Sc3Ni8Cu (R3m, no. 160) / DFT-r2SCAN / avg. Bader charge (Sc): 1.55 e / avg. Bader charge (Ni): -0.56 e / avg. Bader charge (Cu): -0.17 e
HfTaCAs (P-3m1, no. 164) / DFT-r2SCAN / avg. Bader charge (Hf): 1.80 e / avg. Bader charge (Ta): 1.63 e / avg. Bader charge (C): -2.12 e / avg. Bader charge (As): -1.31 e
C7H7NO3 (P-1, no. 2) / r²SCAN+rVV10 / avg. Bader charge (C): 0.55 e / avg. Bader charge (H): 0.16 e / avg. Bader charge (O): -1.20 e / avg. Bader charge (N): -1.35 e
Nb6PtGe (Pm-3, no. 200) / DFT-r2SCAN / avg. Bader charge (Nb): 0.54 e / avg. Bader charge (Pt): -2.05 e / avg. Bader charge (Ge): -1.18 e
Ag2AlSnS4 (I-4, no. 82) / DFT-r2SCAN / avg. Bader charge (Ag): 0.44 e / avg. Bader charge (Al): 2.33 e / avg. Bader charge (Sn): 1.27 e / avg. Bader charge (S): -1.12 e
Sr2AlIrO6 (Fm-3m) / DFT-r2SCAN / avg. Bader charge (Sr): 1.63 e / avg. Bader charge (Al): 2.61 e / avg. Bader charge (Ir): 2.01 e / avg. Bader charge (O): -1.31 e
Mn2Au5 (C2/m, no. 12) / DFT-r2SCAN / avg. Bader charge (Mn): 1.04 e / avg. Bader charge (Au): -0.42 e
Ru2MnGa (P4/mmm, no. 123) / DFT-r2SCAN / avg. Bader charge (Ru): -0.60 e / avg. Bader charge (Mn): 0.75 e / avg. Bader charge (Ga): 0.46 e
ordered Mg0.125Zn0.875O (P3m1, no. 156) / DFT-r2SCAN / avg. Bader charge (Mg): 1.74 e / avg. Bader charge (Zn): 1.28 e / avg. Bader charge (O): -1.34 e
Li3CrV2Se6 (C2/m, no. 12) / DFT-r2SCAN / avg. Bader charge (Li): 0.90 e / avg. Bader charge (Cr): 1.27 e / avg. Bader charge (V): 1.40 e / avg. Bader charge (Se): -1.13 e
ScIrO4 (P21/c, no. 14) / DFT-r2SCAN / avg. Bader charge (Sc): 2.13 e / avg. Bader charge (Ir): 2.08 e / avg. Bader charge (O): -1.05 e
Pb2PtCl6 (P21/c, no. 14) / r²SCAN+rVV10 / avg. Bader charge (Pb): 1.37 e / avg. Bader charge (Pt): 0.60 e / avg. Bader charge (Cl): -0.56 e
KCaSnCl5 (C2/c, no. 15) / r²SCAN+rVV10 / avg. Bader charge (K): 0.88 e / avg. Bader charge (Ca): 1.60 e / avg. Bader charge (Sn): 1.31 e / avg. Bader charge (Cl): -0.76 e
Sr3Fe2TiO9 (P-3m1, no. 164) / r²SCAN+U / avg. Bader charge (Sr): 1.63 e / avg. Bader charge (Fe): 1.97 e / avg. Bader charge (Ti): 2.35 e / avg. Bader charge (O): -1.24 e
Ni5AuAl6 (Cmmm, no. 65) / DFT-r2SCAN / avg. Bader charge (Ni): -1.71 e / avg. Bader charge (Au): -2.46 e / avg. Bader charge (Al): 1.83 e
Sc20O19 (I4/m, no. 87) / DFT-r2SCAN / avg. Bader charge (Sc): 1.51 e / avg. Bader charge (O): -1.59 e